Compound & System & Theory & Remark & ΔE$_{onset}$ (O K-edge XAS, relative to the same atom without the defect) [eV] & Centre-of-gravity shift of the O K-edge absorption spectrum with respect to the same atom in the defect-free cell [eV] \\
\hline
amorphous indium-zinc oxide (1:1 In:Zn) & O atom (neighbours Zn at 1.90 Å (which has 4 O), Zn at 1.96 Å (4 O), In at 2.18 Å (5 O), In at 2.44 Å (6 O); 1.56 Å from the defect) at an O vacancy (charge +2; the missing O was bonded to 3 In and 2 Zn; nearest metals In at 2.0 Å, In at 2.4 Å, Zn at 2.5 Å, Zn at 2.7 Å and In at 2.7 Å) & LAK with a full core hole on r2SCAN geometries & such values missed their lab check; a learned potential made the glass & -0.55 & -0.11 \\
amorphous oxide with a metal composition of In:Ga:Zn = 2:1:1 & O atom (neighbours Zn at 1.95 Å (which has 4 O), Zn at 2.01 Å (4 O), In at 2.04 Å (4 O), Zn at 2.34 Å (5 O); 3.06 Å from the defect) at an O vacancy (charge 0; the missing O was bonded to 3 In and 1 Zn; nearest metals Zn at 1.7 Å, In at 2.1 Å, In at 2.1 Å, In at 2.6 Å and In at 3.5 Å) & LAK with a full core hole on r2SCAN geometries & such values missed their lab check; a learned potential made the glass & -0.10 & 0.11 \\
amorphous oxide with a metal composition of In:Ga:Zn = 2:1:2 & O atom (of a hydroxyl; neighbours In at 2.12 Å (which has 6 O), Zn at 2.15 Å (5 O), In at 2.34 Å (6 O); H at 1.005 Å; 1.0 Å from the defect) at interstitial H (charge +1; as a hydroxyl; nearest metals In at 2.5 Å, In at 2.7 Å, In at 2.8 Å, Zn at 2.8 Å and In at 2.9 Å) & LAK with a full core hole on r2SCAN geometries & such values missed their lab check; a learned potential made the glass; includes a lasting rearrangement of the glass & 1.73 & 1.47 \\
low-density non-crystalline InGaZnO$_{4}$ (mass density 5.53 g/cm³) & O atom (neighbours Zn at 1.86 Å (which has 3 O), In at 2.03 Å (4 O), In at 2.19 Å (6 O); 2.82 Å from the defect) at an O vacancy (charge +2; the missing O was bonded to 2 In and 1 Ga; nearest metals In at 2.4 Å, In at 2.5 Å, Ga at 2.9 Å, Ga at 3.0 Å and Zn at 3.1 Å) & r2SCAN with a full core hole & such values missed their lab check; a learned potential made the glass & -1.15 & 0.01 \\